Computed values

According to DFT (r2SCAN), orthorhombic IrMoPt (Pnma) has a calculated density of 18.04 g/cm3, an E_coh of 6.46 eV per atom and a DOS at the Fermi level of 0.639 per eV per atom.